Calculated properties

| Formula | Space group | Case | Theory | Remark | Result |
|---|---|---|---|---|---|
| conversion of adsorbed MoO(NH$_2$)Cl$_4$ to adsorbed MoO(HCl)(NH)Cl$_3$ on Mo/N-terminated β-Mo$_2$N(001) | - | - | harmonic transition-state theory on rev-vdW-DF2 | this method missed its lab check on barriers | log10 of the forward rate constant in s⁻¹ (200 °C) -3.7; log10 of the forward rate constant in s⁻¹ (300 °C) -0.7; log10 of the forward rate constant in s⁻¹ (400 °C) 1.5; log10 of the backward rate constant in s⁻¹ (300 °C) 6.2 |
| reaction Si(CH3)(N(C(CH3)(NCH3))(CH3))* → Me-amd* + SiCH3* on Ru(0001) | - | Me-amd: N,N'-dimethylacetamidinate | optB88-vdW//rev-vdW-DF2 | the same calculation in rev-vdW-DF2 missed its lab check | activation barrier from the adsorbed reactant 0.24 eV |
| gaseous OsMe3⁺ | - | triplet, cation of: trimethylosmium | PBE0-D3(BJ)//ωB97X-D3(BJ) | the singlet is spin-contaminated, so the true gap is probably about twice this | electronic energy of the singlet relative to the triplet 0.32 eV |
| amorphous In-Ga oxide (In:Ga = 3:1) | - | O atom (bonded to 2 In and 1 Ga; to 3 In and 1 Ga without the defect; 2.86 Å from the defect) at interstitial H (charge -1; as H on metal; nearest metals In at 1.8 Å, In at 1.9 Å, Ga at 2.8 Å, Ga at 3.2 Å and In at 3.5 Å) | r2SCAN | such values missed their lab check; a learned potential made the glass; usually not the lowest form at this charge | quadrupole coupling C_Q of ¹⁷O 3.94 MHz; field-gradient asymmetry η 0.27 |
| pristine iridium (111) substrate | - | C atom (bonded to 3 H and C; one of 2 alike) of intact adsorbed iPrOH, coverage 0.98 per nm² | RPBE ΔSCF on r2SCAN+rVV10 geometries | not checked against measurements | core-level C 1s binding-energy shift (relative to C bonded to 3 H and C in gaseous iPrOH, after adding the adsorbate-free surface's work function) -0.75 eV |
| gas-phase reaction WF5(OiPr) → WF5 + OiPr | - | - | a collision-limit estimate on ωB97M-V//PBE0-D3(BJ) | not checked against measurements; unsure, as CCSD(T) disagrees | log10 of an upper bound on the high-pressure rate constant in s⁻¹ (200 °C) -21.1; log10 of an upper bound on the high-pressure rate constant in s⁻¹ (300 °C) -13.9; log10 of an upper bound on the high-pressure rate constant in s⁻¹ (400 °C) -8.8 |
| Au (gold) | Fm$\bar{3}$m | freestanding 1.33-nm-diameter nanowire oriented along the [110] direction, 23 atoms per repeat, 300 K, current along the wire | PBEsol on rescaled r2SCAN geometries | not checked against measurements | ballistic conductance 16.5 G₀; ballistic conductance per cross-sectional area 0.945 ×10¹⁵ S/m²; ratio to the bulk's ballistic conductance per area 1.03; ratio to the bulk's conductivity (at the same constant relaxation time) 0.951 |
| clean (100) surface of silicon with p(2×2) ordering of buckled dimers | - | surface Si atom (bonded to 3 Si, and to I of the adsorbate; 0.5 Å below the adsorbate-free surface's top heavy atom; one of 3 alike) beside reacted TiI4 (split into I3Ti (on Si) and I (on Si)), coverage 0.85 per nm² | r2SCAN ΔSCF on r2SCAN+rVV10 geometries | its lab check passed, but had no case like this; other products may be lower | core-level Si 2p3/2 binding energy (from the vacuum level of the adsorbate-free surface, calibrated to one measured line) 105.00 eV; core-level Si 2p3/2 binding-energy shift (relative to the substrate's own line) 0.76 eV; initial-state part of the Si 2p3/2 shift (relative to the substrate's own line) 0.80 eV; final-state (screening) part of the Si 2p3/2 shift (relative to the substrate's own line) -0.04 eV |
| amorphous oxide with a metal composition of In:Ga:Zn = 3:1:2 | - | O atom (bonded to 2 In, 1 Ga and 1 Zn at 1.93 to 2.20 Å), defect-free, quenched sample 7 | r2SCAN with semicore states | such values missed their lab check; a learned potential made the glass | quadrupole coupling C_Q of ¹⁷O 1.04 MHz |
| a-InGaZnO$_4$ at a low density of 4.75 g/cm³ | - | O atom (bonded to 3 In and 1 Ga; 3.05 Å from the defect) at interstitial H (charge -1; as a hydroxyl; nearest metals Ga at 2.4 Å, Zn at 2.5 Å, In at 2.5 Å, Zn at 3.0 Å and In at 3.0 Å) | LAK on r2SCAN geometries | such values missed their lab check; a learned potential made the glass; it may ionize in a larger cell; metals trap two of the electrons, and in HSE06 such forms are almost never as stable as charge +1 | quadrupole coupling C_Q of ¹⁷O -2.88 MHz |
| gaseous Si(tBu)F3⁻ | - | doublet, anion of: (tert-butyl)trifluorosilane | ωB97X-D3(BJ) | the ion is at best metastable | zero-point energy 3.515 eV |
| bixbyite indium oxide | - | substitutional B impurity at the In site (B$_{\mathrm{In}}$), C2-symmetric In site, neutral, B relaxed off the site, like an interstitial beside a vacancy | HSE06 (partly with r2SCAN force constants) + T-matrix and Boltzmann transport | the same calculation in r2SCAN missed its lab check | threshold defect concentration (lowering the lattice thermal conductivity at 300 K by 10%) 1.7e+19 cm⁻³; threshold defect concentration (lowering the lattice thermal conductivity at 300 K by 50%) 3.2e+20 cm⁻³ |
| (2×1)-reconstructed Ge(100) surface with each dimer atom capped by a single H | - | gain peak (mostly the antisymmetric deformation of CH3 bonded to Si) in the infrared difference spectrum (after less before, reacting groups only, field normal to the surface, 20 cm-1 line width) of the step Ge-H* + SiMe3(NMe2) → Ge-SiMe3* + HNMe2, 1.3 nm² cell | r2SCAN+rVV10 | the product may have lower forms | harmonic wavenumber 1437 cm-1 |
| antipolar orthorhombic (Pbca) ZrO2 with Sc on 6.25% of the cation sites and compensating vacancies on 1.56% of the O sites | - | stress-free, one quasi-random Zr30Sc2O63 cell | r2SCAN | not checked against measurements | theoretical band gap (counting any defect levels) 3.91 eV |
| octafluorocyclobutane adsorbed on hydroxylated anatase TiO2(001), with 4.7 terminal OH per nm² | - | coverage 0.78 per nm², intact | HSE06-D3//r2SCAN+rVV10 | not checked against measurements; the real surface's reconstruction is left out | adsorption energy (negative if bound) -0.38 eV |
| coherently strained Pt on W(110) | - | - | PBEsol | the same calculation in r2SCAN+rVV10 missed its lab check on wetting; the program warned about an electronic state | binding energy per atom of the first monolayer against free atoms (positive if bound) 7.44 eV |
| a parallel bilayer of MoSe2 with its upper layer shifted 5/12 of the cell's long diagonal from AbA AbA stacking | - | at -2% biaxial strain, sites lettered from the bottom, anions in capitals, AbA BcB is at 1/3 | r2SCAN+rVV10 | not checked against measurements | energy relative to AbA BcB stacking 7.70 meV per unit cell; interlayer spacing between the facing atomic planes 3.348 Å; electrostatic potential step (vacuum above minus below) -27.1 mV |
| TiSi(210) surface reaction TiI$_2$* → TiI* + I* (Si-terminated slab, cell edges b < c < a) | - | - | RPBE//rev-vdW-DF2 | - | activation barrier from the adsorbed reactant 1.25 eV |
| cubic gallium arsenide | - | Al interstitial defect (Al$_{\mathrm{i}}$), in the growth that favours it most, with chemical potentials relative to the elements of -0.34 eV for Al | r2SCAN with HSE06 band edges | a lower state may be missing; not checked against measurements | formation energy with Fermi level at valence band top (charge +2) 2.12 eV |
| CHCHCCCH* → CHCHC* + CHC* on Co/Si-terminated CoSi(100) | - | - | optB88-vdW//rev-vdW-DF2 | not checked against measurements | reaction energy (each species adsorbed separately) 0.63 eV |
| reaction Mo(N(CH3)2)4* → Mo(CH3NCH2)(N(CH3)2)3* + H* on Mo(110) precovered with 3.4 N(CH3)2 per nm² | - | 1.75 nm² cell | harmonic transition-state theory on RPBE//rev-vdW-DF2 | the barrier may be too low, as DFT didn't follow the whole path; may be too fast, as any rise to the separated fragments isn't counted; the reactant is unbound in this method, so this means little | log10 of the forward rate constant in s⁻¹ (200 °C) 11.5; log10 of the forward rate constant in s⁻¹ (300 °C) 11.8; log10 of the forward rate constant in s⁻¹ (400 °C) 12.0 |
| gas-phase dissociative ionization e⁻ + BH3(OMe2) → BH2(OMe2)⁺ + H + 2 e⁻ | - | - | B2GP-PLYP-D3(BJ)//ωB97X-D3(BJ) | not checked against measurements | thermochemical threshold energy at 0 K 9.16 eV |
| amorphous Si3N4 with 4.3 NH2 and 4.3 NH per nm² | - | tetrakis(dimethylamido)hafnium adsorbed on a full inhibitor layer of acetic acid (bound by AcOH + NH2* → C2H3O2* + NH3; 4.3 per nm²), less one molecule per cell,, 1.16 nm² cell, gas at 10 Pa | transition-state theory on rev-vdW-DF2//r2SCAN+rVV10 | not checked against measurements; one patch of a glass that a learned potential made; the slab has a lower form; with estimated vibrations | log10 of the equilibrium fractional coverage by the intact molecule, ignoring reactions (250 °C) -9.1 |
| formation of adsorbed 1,5-cyclooctadiene and O* from cyclo[CH(O)CH$_2$CH$_2$CHCHCH$_2$CH$_2$CH]* on Cu(111) | - | cod: 1,5-cyclooctadiene | rev-vdW-DF2 | not checked against measurements | reaction energy (each species adsorbed separately) -0.02 eV |